First-principles data

| Formula | Symmetry | Functional | Result |
|---|---|---|---|
| Rh2RuTe6 | P2/m | r2SCAN+rVV10 | calculated density 8.43 g/cm3; signed distance to the hull of all other phases (positive above) 9 meV atom⁻¹; cohesive energy Ec 4.16 eV per atom; electronic density of states at the Fermi level N(EF) 0.28 per eV per atom |
| cubic V3CoGaN | P213 | r²SCAN | calculated density 7.30 g/cm3; cohesive energy Ec 5.11 eV per atom; electronic density of states at the Fermi level N(EF) 0.547 per eV per atom |
| MgAuScSiS4 | P1 | r2SCAN+rVV10 | calculated density 4.35 g/cm3; signed distance to the hull of all other phases (positive above) 81 meV atom⁻¹; cohesive energy Ec 4.64 eV per atom; electronic density of states at the Fermi level N(EF) 0.02 per eV per atom |
| Cu2Au4O3 | Amm2 | r²SCAN | calculated density 13.43 g/cm3; signed distance to the hull of all other phases (positive above) 49 meV atom⁻¹; cohesive energy Ec 3.67 eV per atom; electronic density of states at the Fermi level N(EF) 0.31 per eV per atom |